[r²SCAN+rVV10] AcKO6Sn2 in I-42m, No. 121: formation energy per atom = -2.44 eV per atom
[GGA-PBE] B2I4Mg5O6 in P2, No. 3: formation energy per atom = -2.06 eV per atom
[GGA-PBE] AlH4Na in P-43m, No. 215: formation energy per atom = -0.09 eV per atom [experiment: AlH4Na (I41/a): formation enthalpy = -115.5 kJ/mol (298 K)]
[r²SCAN+U] CrF5V in C2/c, No. 15: formation energy per atom = -2.98 eV per atom
[GGA-PBEsol] Co2Sc2Ti in I4/mmm, No. 139: formation energy per atom = -0.30 eV per atom
[r²SCAN] CsF6PdTl in F-43m, No. 216: formation energy per atom = -2.03 eV per atom
[r²SCAN+U] CaFe3O13P3 in P21/m, No. 11: formation energy per atom = -2.40 eV per atom
[r²SCAN+U] H4Mn3O8 in R3m, No. 160: formation energy per atom = -1.43 eV per atom
[r²SCAN+rVV10] Li2MnP2Zn in P4/nmm, No. 129: formation energy per atom = -0.67 eV per atom
[r²SCAN+U+rVV10] CsCrF3 in C2/c: formation energy per atom = -2.83 eV per atom
[HSEsol] Cs2Te5 in Cmcm, No. 63: formation energy per atom = -0.63 eV per atom
[GGA-PBE] Ba4Ir3Ge5 in R3: formation energy per atom = -0.59 eV per atom